At the HSE06 level, Gd3NCl6 [P-1, triclinic] shows a calculated lowest direct bandgap of 4.98 eV and a calculated SOC-corrected band gap of 4.78 eV. According to r²SCAN+rVV10, Th5RuSb3 [P63/mcm, hexagonal] has a ΔEf of -0.87 eV atom⁻¹. According to r2SCAN, TbFe2B2 [I4/mmm, tetragonal] (remark: 4f moments left out; the magnetic order is undecided) has a total magnetic moment per atom of 0.58 μ_B/atom. At the r2SCAN level, Mn3Co4Si [R-3m, rhombohedral] (elements: metals) shows an energy cost of the most favourable interchange of two atoms of different species of 0.01 eV. At the the study of a defect in DD-RSH-CAM (on r²SCAN+rVV10's structures) level, a zinc antisite on the aluminum site in ZnAl4S7 [Pmn21, orthorhombic] shows a DD-RSH-CAM donor transition level below the conduction band minimum of 4.67 eV, a defect acceptor ionization energy EA − EV from DD-RSH-CAM of 1.52 eV and a depth of the deepest CTL from the closest band edge (DD-RSH-CAM functional) of 1.52 eV. According to r2SCAN, Sc2Zr5O13 [R3] has a hole polaron level above the VBM of 1.84 eV, an EST (hole) of 0.66 eV and a STH level depth on oxygen of 1.84 eV. According to r²SCAN+rVV10, PbGe3Se4 [Pm] has a B0 of 31 GPa. At the HSE06 with spin-orbit coupling level, Cd4ZnSe5 [R3m, rhombohedral] shows an offset of the lowest direct bandgap above the fundamental bandgap (HSE06 hybrid functional with spin–orbit interaction) of 0.00 eV and a HSE06 band gap reduction due to spin-orbit coupling of 0.14 eV.